First-principles data

HSE gives tetragonal Sn3PbSeS3 (P4/mmm) (remark: doubtful: it includes the strain energy of another functional's geometry) an energy of mixing from Pb4SeS3 and Sn4SeS3 in the Pm-3m structure of 8.760 meV/atom.